Calculated properties

α-quartz SiO2 in P3221, F on O's site next to a vacancy of O, net spin 0 μB at charge +1 and 1 μB at charge 0; HISS (remark: this method missed its lab check); (+1/0) donor level above the valence band 5.81 eV; (+1/0) donor level below the conduction band 3.17 eV
amorphous In-Ga oxide (In:Ga = 1:2), In atom (with a share of the trapped electrons; neighbours O at 2.19, 2.20 and 2.46 Å; nearest metal In at 3.01 Å; 2.85 Å from the defect) at interstitial H (charge -1; as a hydroxyl; nearest metals Ga at 2.5 Å, Ga at 2.6 Å, In at 2.9 Å, In at 3.1 Å and Ga at 3.3 Å); LAK ΔSCF on r²SCAN geometries (remark: not checked against measurements; a learned potential made the glass; it may ionize in a larger cell; metals trap two of the electrons, and in HSE06 such forms are almost never as stable as charge +1; without the cell's charged background, about 0.2 eV higher per unit of positive charge); In 3d core-level binding energy shift relative to the In average in the defect-free film -0.68 eV